Computed values

hexagonal Au2Sb (space group P6_3/mmc); PBEsol; mean atomic volume: 21.3 Å³/atom
rhombohedral AlNdH6 (space group R-3m); CHGNet 0.3.0 (machine-learned potential); mean atomic volume: 9.4 Å³/atom
trigonal Al4CuAg2Ir (space group P3m1); r2SCAN; mean atomic volume: 15.7 Å³/atom
triclinic Al3Ag2Cu2 (space group P1); PET-MAD-S 1.6 (machine-learned potential); mean atomic volume: 14.8 Å³/atom